First-principles data

Compound & Space group & Method & Remark & Result \\
\hline
cubic AlZnNi2 & Fm-3m & r2SCAN meta-GGA & - & 3d-projected electron count per Ni site in the occupied bands 9.0; normalized first moment of the occupied Ni 3d projected density of states about EF -2.11 eV; 3d-projected electron count per Zn site in the occupied bands 9.9; normalized first moment of the occupied Zn 3d projected density of states about EF -7.61 eV; 3p-projected electron count per Al site in the occupied bands 2.8; normalized first moment of the occupied Al 3p projected density of states about EF -4.24 eV \\
orthorhombic CH6ClN2NaO2 & Pmn21 & r2SCAN+rVV10 & - & calculated minimum direct band gap 5.67 eV \\
In2NpI4Br2 & C2/m & r2SCAN+U & - & ΔE_hull 144 meV per atom; density 4.83 g/cc \\
rhombohedral PtSrSi2 & R-3m & r2SCAN meta-GGA & - & lightness in the CIE L*a*b* color space 68; color coordinate a* -2; CIELAB b* (+ yellow, − blue) 10; metric chroma C*ab 10 \\
orthorhombic Sr3O6P & Cmc21 & r2SCAN meta-GGA & - & hole effective mass along the c axis 1.1 m_0; mh* along a 19 m_0 \\
Ni9Se8 & Fm-3m & r2SCAN meta-GGA & - & G 37.9 GPa; elastic modulus 99.7 GPa; Poisson's ratio 0.31; density 6.68 g/cc; bulk modulus (K) 89.7 GPa; universal anisotropy index A^U 0.00 \\
monoclinic YTl2NaF6 & C2/m & r2SCAN shifted to the HSE06 gap & - & photon energy at which the direct absorption coefficient reaches 1 μm⁻¹ 5.50 eV; calculated onset–gap separation (E_onset − E_gap) 0.03 eV; photon energy at which the direct absorption coefficient reaches 10 μm⁻¹ 5.79 eV; direct absorption coefficient at 589 nm 0.00 per μm; ideal solar cell efficiency η (thickness L = 0.5 μm, direct absorption) 0.0 % \\
Ba2GdNbO6 & Fm-3m & r2SCAN meta-GGA & - & average gadolinium spin moment with its induced spin polarisation included 7 Bohr magnetons \\
monoclinic Au3PdSr3 & C2/m & r2SCAN meta-GGA & - & 4d-projected electron count per Pd site in the occupied bands 9.7; normalized first moment of the occupied Pd 4d projected density of states about EF -2.45 eV; 5d-projected electron count per Au site in the occupied bands 9.8; normalized first moment of the occupied Au 5d projected density of states about EF -4.62 eV \\
tetragonal SnAuMg2 & P4/mmm & r2SCAN meta-GGA & - & G 13.9 GPa; elastic modulus 38.7 GPa; Poisson's ratio 0.39; density 7.34 g/cc; bulk modulus (K) 60.7 GPa; universal anisotropy index A^U 1.0 \\
rhombohedral PaBiNa2O6 & R3 & HSE06 hybrid DFT & - & calculated minimum direct band gap 3.61 eV; calculated band gap with SOC 3.00 eV; calculated minimum direct band gap with spin-orbit coupling 3.49 eV \\
tetragonal Y2SiS & I41/amd & r2SCAN meta-GGA & metallic, and in good metals electrons carry most of the heat & Wiedemann–Franz estimate of the electron thermal conductivity in PBEsol at 300 K 23 W/m-K; bulk-to-shear modulus ratio 1.44; longitudinal wave velocity 5.97 km/s; shear wave velocity 3.59 km/s; Debye sound velocity vD 3.97 km/s; Debye characteristic temperature 414 K; κ_min 0.90 W/m-K \\